DFT results

When a neutral vacancy on the P sublattice (V_P) in cristobalite-type BPO4 (30-atom cell) is calculated with PBE, the total magnetization of the cell is 1 Bohr magnetons and the maximum site-projected spin moment is 0.145 Bohr magnetons.

When the neutral vacancy (V_C) (site 1 of 2) in graphite (C) [No. 194] (48-atom cell) is calculated with vdW-DF-C09 (remark: doubtful), the total magnetization of the cell is 0.499 Bohr magnetons and the maximum site-projected spin moment is 0.114 Bohr magnetons.

We ran PBEsol+D3(BJ) on Sr incorporated on the Cs sublattice (Sr_Cs) (10-fold site) in Cs2P3 [No. 69] (25% Sr) (remark: doubtful: the moment doesn't fit the electron count, so bands are partly filled on this k-mesh) and found that its total magnetization of the cell is 0.762 Bohr magnetons and its maximum site-projected spin moment is 0.049 Bohr magnetons.

When Cl substituting for S (site 3 of 3) in Hf2ZrS3Se3 [P3m1] (1 in 12) is calculated with rSCAN (remark: doubtful), the total magnetization of the cell is 0.333 Bohr magnetons and the maximum site-projected spin moment is 0.043 Bohr magnetons.